Simulation summary

SnPb5Ge6 (P-4m2) / PBE / volume 32.9 Å³/atom
MgCdNiF6 (No. 163) / r²SCAN / net magnetic moment 0.22 μB/atom
CaGeF4 (No. 129) / LDA (remark: doubtful: it includes the strain energy of another functional's geometry) / formation energy -3.14 eV/atom
W3TaSi8 (No. 71) / PET-OMat-S (machine-learned potential) / bulk modulus 205 GPa